Calculated properties

amorphous oxide of In and Zn in the atomic ratio 1:1, O atom (bonded to 3 In and 1 Zn; 3.03 Å from the defect) at interstitial H (charge +1; as a hydroxyl; nearest metals In at 2.5 Å, In at 2.7 Å, In at 2.7 Å, Zn at 2.8 Å and Zn at 2.9 Å) / HSE06 on r²SCAN geometries (remark: such values missed their lab check; a learned potential made the glass; includes a lasting rearrangement of the glass; the sign means little, as η is near 1) / oxygen-17 quadrupolar coupling C_Q: 1.71 MHz
adsorbed SiI3CH3 on Si-terminated Mo3Si(110) / rev-vdW-DF2 / shortest Si(adsorbate)–Si(surface) bond length: 2.44 Å / shortest I–Mo bond length between adsorbate and surface: 2.90 Å / d(C–H) in the adsorbate: 1.10 Å / d(C–Si) in the adsorbate: 1.90 Å / maximum Si-I bond length within the adsorbate: 2.79 Å
adsorbed AlCl2 on Al-terminated Al3Ta(110) / r²SCAN+rVV10//rev-vdW-DF2 (remark: the same calculation in rev-vdW-DF2 missed its lab check) / formation energy relative to Al(s), HCl(g) and H2(g): -3.35 eV
polar Pca2_1 Hf0.5Zr0.5O2(001) slab between the (110) faces of two tungsten electrodes shorted together, 8 cation planes thick, ordered alloy, bcc W strained to fit the film, abrupt single-domain model, polarization counted from cubic fluorite, with 1/2 O removed and 1/2 N added for each outermost cation at its top interface, polarized toward the top interface / RPBE on r²SCAN+rVV10 geometries (remark: not checked against measurements) / change in conduction band offset at the top electrode relative to the stoichiometric interface: -0.62 eV